Calculations on Si substituting for Al (13-fold site) in Ti6Pt7Al16 (space group Fm-3m) (1 in 16) with HSE06 yield an electronic density of states near the Fermi level (within about 0.4 eV) of 0.218 states/eV per atom.

With PET-OMat-S (machine-learned potential), we obtain for ordered Ba1.5Ca0.5Mg (space group P4/mmm, #123) a G_VRH of 6.87 GPa, a Hill Young's modulus EH of 17.31 GPa, an elastic stiffness coefficient c11 of 17.76 GPa, an elastic stiffness coefficient c12 of 9.30 GPa, an elastic stiffness coefficient c13 of 10.32 GPa and an elastic stiffness coefficient c33 of 13.42 GPa.

Calculations on the neutral Rh vacancy (next to 2 Pt and 10 Rh) in Rh5Pt (space group P-62m, #189) (supercell of 36 atoms, under rhodium-rich conditions) with HSE06 (remark: doubtful: it includes the strain energy of another functional's geometry) yield a defect formation energy of 1.13 eV.

With r2SCAN0, we obtain for CaSnP2O8 (space group C2/m, #12) a calculated Eg of 6.72 eV.

Calculations on a substitutional vanadium impurity at the In site in L12 Pt3In (on 1 of 8 sublattice sites) with HSE06 yield a substitutional energy of -0.48 eV.

With HSE06, we obtain for the neutral Ni vacancy in Heusler NbNi2Sn (supercell size: 32 atoms, reference: pure elements) (remark: doubtful: it includes the strain energy of another functional's geometry) a defect formation energy of 0.85 eV.

Calculations on In substituting for Sn in Pb4SnSeTe4 (space group R-3m) (1 in 4) with r²SCAN yield a substitutional energy of 0.03 eV.

Calculations on the neutral H interstitial in In2Ga5As6Sb (space group Cm, #8) (supercell size: 42 atoms, reference: pure elements) with BEEF-vdW (remark: doubtful: it includes the strain energy of another functional's geometry) yield a defect formation energy of 1.94 eV.

With HSE06, we obtain for the (100) face of CdAs2 (space group P41212, #92) (slab thickness = 8.4 Å) a VBM depth below vacuum of 4.65 eV.

With PET-MAD-S 1.6 (machine-learned potential), we obtain for Sb substituting for As (next to 6 Os and 3 Zr) in ZrOsAs (space group P31m) (1 in 9) a substitutional energy of 0.83 eV.

With r2SCAN+rVV10, we obtain for the neutral Co vacancy (next to 2 Fe and 6 Mn) in Mn5FeCo6 (space group Cmmm, #65) (supercell size: 36 atoms, reference: pure elements) (remark: doubtful: it includes the strain energy of another functional's geometry) a defect formation energy of 2.71 eV.

Calculations on a substitutional Li impurity at the Nb site in A15 Nb3Te (16.7% Li substitution) with PBEsol yield an electronic density of states near the Fermi level (within about 0.4 eV) of 0.676 states/eV per atom.

Calculations on a substitutional Si impurity at the Bi site in BiRhF6 (space group R-3, #148) (on 1 of 4 sublattice sites) with PBEsol yield a substitutional energy of -1.36 eV.

With MACE-MPA-0 (machine-learned potential), we obtain for the (100) face of Pr2CuO4 (space group I4/mmm, #139) (slab thickness = 5.9 Å) a surface energy per unit area of 1.09 J/m².

Calculations on a substitutional Ga impurity at the Mg site in BaMgH4 (space group Cmcm, #63) (on 1 of 8 sublattice sites) with HSE06 yield a calculated largest energy gap near the Fermi level of 2.469 eV and a calculated energy gap between occupied and unoccupied states of 0.000 eV.

Calculations on a neutral O vacancy (6-fold site) in Mg6TiO8 (space group Fm-3m) (30-atom cell, from the pure elements) with PBEsol yield a defect formation energy of 6.74 eV.

With r²SCAN, we obtain for Bi substituting for Nb (site 1 of 2) in HfZrNb2N4 (space group P3m1) (1 in 8) an electronic density of states near the Fermi level (within about 0.4 eV) of 0.254 states/eV per atom.

Calculations on a substitutional Ru impurity at the Ga site (site 2 of 2) in In5Ga2P7 (space group R3m, #160) (on 1 of 6 sublattice sites) with HSE06 yield a calculated energy gap between occupied and unoccupied states of 0.000 eV, a net spin magnetic moment per cell of 1 μB and a largest atomic spin magnetic moment of 0.549 μB.

Calculations on the neutral H interstitial in ZrRh5P (space group P4/mmm, #123) (28-atom supercell) with HSE12s yield an electronic density of states near the Fermi level (within about 0.4 eV) of 0.486 states/eV per atom.

Calculations on a nanosheet of In2Te5 (space group C2/m, #12) (layer count 1) with rVV10 yield a formation enthalpy of -0.06 eV/atom.

Calculations on Pd7SnP2 (space group Fmmm, #69) with HISS yield a calculated Eg of 0.00 eV.

Calculations on Cd3ZnS4 (space group Cc) with HSE06 yield a calculated largest energy gap near the Fermi level of 2.276 eV and a calculated energy gap between occupied and unoccupied states of 2.276 eV.

With AM05, we obtain for BaSrSn4O6 (space group Amm2, #38) a me* of 0.19 m₀.

Calculations on S substituting for P in RbKAuP (space group Ama2) (1 in 8) with HSE06 yield a calculated largest energy gap near the Fermi level of 1.412 eV and a calculated energy gap between occupied and unoccupied states of 0.000 eV.